DFT results

monoclinic Y5ScAs3Te3 (space group Cm, no. 8) by MACE-MPA-0 (machine-learned potential) → ΔH_f -1.49 eV atom⁻¹
hexagonal LaRh2 (space group P6_3/mmc, no. 194) by rev-vdW-DF2 (remark: doubtful: it includes the strain energy of another functional's geometry) → ΔH_f -0.60 eV atom⁻¹